DFT results

Q: What does PBEsol give for MgMnBi2 [P4/nmm, #129]?
A: The average volume per atom is 23.7 Å³ per atom.

Q: What does PBE give for RuCrN2 [P3m1] (remark: doubtful)?
A: The mean Fermi velocity ⟨v_F⟩ is 2.414 10⁵ m/s.

Task: estimate the PET-MAD-S 1.6 (machine-learned potential) result for D022 NbGa3 (remark: without LO-TO splitting).
Answer: highest optical phonon frequency at Γ 243 cm-1

Q: What does PBEsol give for Mg3Mn4O7 [Immm, #71] ((100) plane strained biaxially by -3.6%)?
A: The density of states N(E) averaged over approximately E_F ± 0.4 eV is 0.313 states/eV per atom, the spin polarization around the Fermi energy is 6.42 %, the highest spin magnetic moment among all atomic sites is 4.039 μB, the strain-induced change in total energy is 23.90 meV per atom and the ⟨σ_∥⟩ (tension positive) is -10.17 GPa.